* amorphous Ga-Zn-O with Ga:Zn = 1:1, O atom (neighbours Ga at 1.86 Å (which has 4 O), Ga at 1.91 Å (4 O), Zn at 1.97 Å (3 O); 2.43 Å from the defect) at an O vacancy (charge +1; the missing O was bonded to 1 Ga and 3 Zn; nearest metals Zn at 1.9 Å, Zn at 1.9 Å, Ga at 2.0 Å, Zn at 2.1 Å and Zn at 3.7 Å): r2SCAN (remark: not checked against measurements; a learned potential made the glass; this form is never the stable one in HSE06) Fermi contact coupling A_iso of ¹⁷O -84.0 MHz, principal ¹⁷O hyperfine coupling constant of smallest magnitude -75.0 MHz, ¹⁷O hyperfine tensor eigenvalue of second-largest magnitude -75.0 MHz, ¹⁷O hyperfine principal value (largest in magnitude) -102 MHz
* amorphous In-Zn oxide (In:Zn = 5:1), O atom (bonded to 3 In at 2.04 to 2.10 Å), defect-free, quenched sample 1: LAK on r²SCAN geometries (remark: such values missed their lab check; a learned potential made the glass) electric quadrupole coupling constant C_Q of the O-17 nucleus 4.59 MHz